compound	system	theory	remark	thermochemical threshold at 0 K [eV]
the gas-phase dissociative ionization e⁻ + InEtCl2 → InCl2⁺ + C2H5 + 2 e⁻	-	B2GP-PLYP-D3(BJ)//ωB97X-D3(BJ)	not checked against measurements	10.59
the gas-phase dissociative ionization e⁻ + Ru(CO)4 → Ru(CO)3 + CO⁺ + 2 e⁻	-	B2GP-PLYP-D3(BJ)//ωB97X-D3(BJ)	not checked against measurements	15.84
ion-pair production in the gas phase (e + SiHFBr → SiHF⁺ + Br⁻ + e)	-	B2GP-PLYP-D3(BJ)//ωB97X-D3(BJ)	not checked against measurements	8.80
electron-attachment-induced fragmentation of vapor-phase GeH$_{2}$Cl into GeH$_{2}$⁻ and neutral Cl	-	B2GP-PLYP-D3(BJ)//ωB97X-D3(BJ)	not checked against measurements	2.00
gas-phase dissociative electron attachment e⁻ + BH2(OEt) → BH(OEt) + H⁻	-	PBE0-D3(BJ)//ωB97X-D3(BJ)	not checked against measurements	3.66
the gas-phase dissociative ionization e⁻ + Al(nBu)Cl2 → AlCl2⁺ + nBu + 2 e⁻	-	ωB97M-V//ωB97X-D3(BJ)	not checked against measurements	11.26
gas-phase ion-pair formation e⁻ + W(O)Me → WO⁺ + CH3⁻ + e⁻	-	B2GP-PLYP-D3(BJ)//ωB97X-D3(BJ)	not checked against measurements	10.56
dissociative electron attachment to gas-phase Si(NH$_{2}$)$_{4}$ producing Si(NH$_{2}$)$_{3}$⁻ and NH$_{2}$	-	B2GP-PLYP-D3(BJ)//ωB97X-D3(BJ)	not checked against measurements	4.13
dissociative attachment process e + SnF$_{3}$I → F⁻ + SnF$_{2}$I in the gas phase	-	ωB97M-V//ωB97X-D3(BJ)	not checked against measurements	1.18
gas-phase ion-pair formation e⁻ + AlF3(SMe2) → AlF3⁻ + Me2S⁺ + e⁻	-	CCSD(T)//ωB97X-D3(BJ)	not checked against measurements	8.98
e + Ti(NH$_{2}$)$_{3}$ → NH$_{2}$ + Ti(NH$_{2}$)$_{2}$+ + 2e (dissociative ionization, gas phase)	-	ωB97M-V//ωB97X-D3(BJ)	not checked against measurements	10.39
dissociative electron attachment to gas-phase MgI(OH) producing MgI⁻ and OH	-	r2SCAN-D4//ωB97X-D3(BJ)	not checked against measurements	2.86
e + BCl$_{2}$(AsH$_{3}$) → AsH$_{3}$ + BCl$_{2}$+ + 2e (dissociative ionization, gas phase)	-	ωB97M-V//ωB97X-D3(BJ)	not checked against measurements	7.58
e + BH$_{2}$(OH$_{2}$) → H$_{2}$O + BH$_{2}$+ + 2e (dissociative ionization, gas phase)	-	ωB97M-V//ωB97X-D3(BJ)	not checked against measurements; the neutral has a lower form	8.74
gas-phase dissociative electron attachment e⁻ + acnac → CH3C(O)CHC(CH3)N⁻ + CH3	parent molecule: the neutral radical of the 4-methylamino-3-penten-2-onato ligand	B2GP-PLYP-D3(BJ)//ωB97X-D3(BJ)	not checked against measurements	0.66
the gas-phase dissociative ionization e⁻ + SiCl2BrI → SiCl2I⁺ + Br + 2 e⁻	-	ωB97M-V//ωB97X-D3(BJ)	not checked against measurements	11.32
gas-phase dissociative ionization e⁻ + Co(C2Me2)(CO)(NO) → Co(C2Me2)(NO) + CO⁺ + 2 e⁻	C2Me2: 2-butyne	r2SCAN-D4//ωB97X-D3(BJ)	not checked against measurements	15.89
dissociative electron attachment to gas-phase MnI(CO)3 yielding I⁻ and Mn(CO)3	-	r2SCAN-D4//ωB97X-D3(BJ)	not checked against measurements; the double hybrid and the other functionals disagree; a ground state's spin is unsure	0.10
e + GaCl(OH)$_{2}$ → OH + GaCl(OH)+ + 2e (dissociative ionization, gas phase)	-	r2SCAN-D4//ωB97X-D3(BJ)	not checked against measurements	12.23
the gas-phase dissociative electron attachment e⁻ + Mo(CO)2(PH3) → Mo(CO)2⁻ + PH3	-	CCSD(T)//ωB97X-D3(BJ)	not checked against measurements; some of this molecule's thresholds have a large triples correction	0.52
the gas-phase dissociative electron attachment e⁻ + HfCl3(NSi2H6) → HfCl3 + NSi2H6⁻	-	r2SCAN-D4//ωB97X-D3(BJ)	not checked against measurements	1.95
electron-induced loss of a singly charged fluorine cation from gas-phase TaF$_{2}$Cl$_{3}$ leaving neutral TaFCl$_{3}$ and 2 free electrons	-	r2SCAN-D4//ωB97X-D3(BJ)	not checked against measurements	23.25
dissociative attachment process e + MoHF$_{4}$ → F⁻ + MoHF$_{3}$ in the gas phase	-	B2GP-PLYP-D3(BJ)//ωB97X-D3(BJ)	not checked against measurements	0.48
electron-induced loss of a singly charged hydrogen cation from gas-phase WHF$_{2}$ leaving neutral WF$_{2}$ and 2 free electrons	-	CCSD(T)//ωB97X-D3(BJ)	not checked against measurements; a ground state's spin is unsure	16.11